Calculated properties

| formula | space group | method | unscreened Drude plasma energy [eV] | minimum Drude plasma frequency over polarization directions [eV] | lowest plasmon frequency [eV] | quasi-static Q_LSPR (−ε1/ε2) at 633 nm | αs (opaque sample) [%] | visible light transmittance of a 10 nm film [%] |
|---|---|---|---|---|---|---|---|---|
| ScMgIn | P63/mmc | r2SCAN meta-GGA | 3.57 | 3.48 | 12.42 | 0.13 | 46 | 36 |
| La2Ni5Cu5 | Pmmm | r2SCAN meta-GGA | 3.72 | 3.43 | 11.07 | 0.39 | 35 | 23 |